Calculated properties

HfSn3S8 (space group P2/m) (+1% biaxial strain in the (001) plane, other dimensions held) was studied in PBE+D3(BJ), where its strain-induced change in total energy equals 2.021 meV per atom and its mean in-plane stress σ_∥ (positive = tensile) equals 1.508 GPa.
A sheet of BN (+1.5% biaxial strain in its plane) was studied in MS2 (remark: without LO-TO splitting), where its top zone-centre optical mode equals 1305 cm^-1.